Computed values

- substitutional aluminum on the silicon site in the vicinity of the polar-face 4H-SiC/SiO2 interface, SiO2 on carbon-face (000-1) 4H-SiC, site in the SiC 1.4 Å away from interface 2, with 4 nearest-neighbour C: HISS (remark: one site in one model; one charge is only metastable; includes a wider rearrangement of the stack; the same calculation in HSE06 missed its lab check) (+1/0) charge transition level above the VBM of 4H-SiC -0.68 eV